[r2SCAN+rVV10] InSiSe3 (R-3, no. 148): density = 5.05 g/cm³, energy above competing phases = -53 meV/atom, cohesive energy = 3.73 eV/atom
[r2SCAN+rVV10] Ag8Cu8Zn8Sn7ReSe32 (I-4): density = 5.86 g/cm³, energy above competing phases = 62 meV/atom, cohesive energy = 3.37 eV/atom
[r2SCAN meta-GGA] Co4Ir3 (R-3m, no. 166): density = 15.27 g/cm³, energy above competing phases = 53 meV/atom, cohesive energy = 5.70 eV/atom, states at Fermi level = 0.86 per eV per atom
[rev-vdW-DF2] NbSeS (R3m): density = 5.46 g/cm³, energy above competing phases = 30 meV/atom, states at Fermi level = 0.96 per eV per atom
[r2SCAN meta-GGA] BaSm2Te4 (Pnma): density = 6.04 g/cm³, energy above competing phases = -33 meV/atom
[r2SCAN+rVV10] Ga4SnSb2Te (I-42m, no. 121): density = 5.51 g/cm³, energy above competing phases = 21 meV/atom, cohesive energy = 3.15 eV/atom
[r2SCAN meta-GGA] CsHf2(AsO4)3 (R-3c): density = 5.15 g/cm³, energy above competing phases = -43 meV/atom, cohesive energy = 5.43 eV/atom
[r2SCAN+rVV10] DyPoBr (Pmmn, no. 59): density = 6.96 g/cm³